First-principles data

According to r2SCAN+rVV10//rev-vdW-DF2, the step in which adsorbed C2H5 and adsorbed O react to give adsorbed C2H4 and adsorbed OH on Ru(0001) (remark: not checked against measurements) has a reaction energy (each species adsorbed separately) of 0.26 eV.
According to RPBE//rev-vdW-DF2, the surface reaction MoO2Br2_ads → MoO2Br_ads + Br_ads on single-crystal Mo(321) (remark: this method puts whole depositions too far uphill) has a reaction energy (each species adsorbed separately) of -0.68 eV.